Compound & Symmetry & Method & Density of states within about 0.2 eV of the Fermi energy [states/eV per atom] \\
\hline
TaW4Ru & Cmm2 & vdW-DF2 & 0.906 \\